Simulation summary

An O atom (bonded to 3 In and 1 Ga; 2.72 Å from the defect) at interstitial H (charge -1; as H on metal; nearest metals In at 1.8 Å, In at 2.2 Å, Ga at 2.9 Å, In at 3.0 Å and Zn at 3.7 Å) in a-InGaZnO (In:Ga:Zn = 3:1:1) was studied in r²SCAN (remark: not checked against measurements; a learned potential made the glass; usually not the lowest form at this charge; includes a lasting rearrangement of the glass; without the cell's charged background, about 0.2 eV higher per unit of positive charge; with the core hole its sign may differ), where its initial-state O 1s core-level shift (CLS) from the mean O binding energy in the defect-free film equals 0.14 eV and its initial-state O 1s core-level binding energy shift relative to the same atom in the defect-free structure equals -0.17 eV. Within GGA-PBEsol, a 3-atom Mo cluster on bare β-Si$_3$N$_4$(0001) (most stable structure located, not reacted with the substrate) (remark: the same calculation in r2SCAN+rVV10 missed its lab check; an atom lies within the surface; the surface is metastable, as it has a lower form) is found to have an E$_{detach}$ (one atom to an isolated adatom) of -0.43 eV.